Calculated properties

formula  symmetry  theory  mean sound velocity (Debye average) [km/s]  maximum sound velocity over all directions [km/s]  slowest speed of sound in any crystal direction [km/s]  characteristic acoustic impedance of the polycrystalline material [MRayl]  Cahill–Watson–Pohl κL,min at T = 300 K [W/m·K]
KCaWReO8  P2/c  DFT-r2SCAN  2.28  4.61  1.74  21.2  0.70
CsScBr4  P21/c  DFT-r2SCAN  1.28  2.62  0.94  7.5  0.22
CrVO4-III  -  DFT-r2SCAN  4.39  8.15  3.64  28.0  1.31
ordered Ga0.2Al0.8As  No. 156  DFT-r2SCAN  3.70  6.24  2.92  23.3  0.78
CsRb5BaSi8O20  No. 6  DFT-r2SCAN  2.61  5.22  1.78  14.7  0.70
TiVO3  No. 161  DFT-r2SCAN  4.78  8.69  3.95  39.7  1.46
Li2Ca8O9  R-3m  DFT-r2SCAN  5.50  8.31  4.89  26.7  1.38
gamma-Mg2GeO4  -  DFT-r2SCAN  5.52  8.87  4.48  37.6  1.57